Simulation summary

With MACE-MPA-0+D3(BJ) (machine-learned potential), we obtain for a neutral native lanthanum interstitial in IrLa6O12 (space group R-3) (38-atom supercell, elemental reference states) an E_form of -4.33 eV.